DFT results

According to optB88-vdW//rev-vdW-DF2, OH* on Mo(111) (1.2 nm² cell) has a ΔE_f per adsorbate at 0.8 nm^-2 vs. H2O(g) and H2(g), mean of -1.33 eV, a ΔE_f per adsorbate at 3.3 nm^-2 vs. H2O(g) and H2(g), mean of -1.47 eV, a ΔE_f per adsorbate at 5.8 nm^-2 vs. H2O(g) and H2(g), mean of -1.44 eV, a ΔE_f per adsorbate at 7.5 nm^-2 vs. H2O(g) and H2(g), mean of -1.45 eV, a ΔE_f per adsorbate at 9.2 nm^-2 vs. H2O(g) and H2(g), mean of -1.39 eV and a ΔE_f per adsorbate at 11.6 nm^-2 vs. H2O(g) and H2(g), mean of -1.24 eV.